Simulation summary

CoPS in Pbca by r²SCAN shifted to the HSE06 gap -> refractive index in the long-wavelength limit 3.77, ion-clamped dielectric constant 14.2, n(589 nm) 4.53, long-wavelength birefringence 0.048, birefringence value (Δn) at λ = 589 nm 0.194, absorption threshold for vertical transitions at α = 1 μm⁻¹ 2.18 eV
C6H8N12Zn in P-1 by r²SCAN+rVV10 shifted to the HSE06 gap -> refractive index in the long-wavelength limit 1.76, ion-clamped dielectric constant 3.10, n(589 nm) 1.79, long-wavelength birefringence 0.329, birefringence value (Δn) at λ = 589 nm 0.360, Vd 32
BaMoSbO6 in P312 by r²SCAN+U -> magnetic moment per atom 0.00 μ_B/atom
BiSr3P in #14 by r²SCAN shifted to the HSE06 gap + SOC -> calculated blueshift of the absorption onset from the bandgap 0.35 eV, absorption threshold for vertical transitions at α = 10 μm⁻¹ 1.50 eV, α_direct at λ = 589 nm 21 per μm, theoretical maximum power conversion efficiency of a 0.5 μm thick solar cell from direct absorption 18.1 %
TaRbCs2Po4 in #121 by r²SCAN+rVV10 shifted to the HSE06 gap -> refractive index in the long-wavelength limit 2.40, ion-clamped dielectric constant 5.77, n(589 nm) 2.91, long-wavelength birefringence 0.022, birefringence value (Δn) at λ = 589 nm 0.035, absorption threshold for vertical transitions at α = 1 μm⁻¹ 1.83 eV
Al2Cu2PdFeHf2 in #115 by DFT-r2SCAN -> abs(CQ) for Al 1.50 MHz, highest Al NQR frequency 0.428 MHz
KHgC2N2I in #63 by r²SCAN shifted to the HSE06 gap + SOC -> refractive index along the a axis at 589 nm 1.97, refractive index along the b axis at 589 nm 1.95, real part of the refractive index for E ∥ c at 589 nm 2.03
beta-BiKP2Se6 by r²SCAN+rVV10 shifted to the HSE06 gap -> calculated blueshift of the absorption onset from the bandgap 0.15 eV, absorption threshold for vertical transitions at α = 10 μm⁻¹ 2.81 eV, α_direct at λ = 589 nm 0.00 per μm, theoretical maximum power conversion efficiency of a 0.5 μm thick solar cell from direct absorption 8.8 %
FeMn22C6 in #225 by DFT-r2SCAN -> Mn–C nearest-neighbor distance 2.08 Å, Mn–Mn nearest-neighbor distance 2.45 Å, Mn–Fe nearest-neighbor distance 2.56 Å
IrYBa3O6 in #167 by GW (G0W0 from r²SCAN) -> calculated minimum direct band gap 3.62 eV, quasiparticle renormalization factor Z at the VBM 0.76, quasiparticle renormalization factor Z at the CBM 0.82, calculated electronic band gap Eg with SOC included 3.40 eV, calculated direct band gap with SOC 3.45 eV
YNi4Sb2 in P42/mnm by DFT-r2SCAN -> resistivity × MFP, worst axis 24.0 ×10⁻¹⁶ Ω m²
Am2Mn2O7 in #227 by r²SCAN+U -> Mn atomic magnetic moment μ(Mn) 3.19 Bohr magnetons, Am atomic magnetic moment μ(Am) 5.05 Bohr magnetons
Pu2MgBa3O9 in #164 by r²SCAN shifted to the HSE06 gap -> refractive index in the long-wavelength limit 2.08, ion-clamped dielectric constant 4.33, n(589 nm) 2.15, long-wavelength birefringence 0.037, birefringence value (Δn) at λ = 589 nm 0.045, Vd 20
MnCu3O6 in #65 by DFT-HSE06 -> size of the largest magnetic moment inside any manganese atomic sphere 3.40 Bohr magnetons, size of the largest magnetic moment inside any copper atomic sphere 1.08 Bohr magnetons, size of the largest magnetic moment inside any oxygen atomic sphere 0.32 Bohr magnetons
Y6Ag5Sb in Immm by DFT-r2SCAN -> average partial charge on yttrium by Bader partitioning 1.59 e, average partial charge on silver by Bader partitioning -1.55 e, average partial charge on antimony by Bader partitioning -1.81 e
Ga2La8Ge in #12 by DFT-r2SCAN -> imaginary part of the dielectric constant due to interband transitions at 3 eV 12, imaginary part of the dielectric constant due to interband transitions at 5 eV 5.0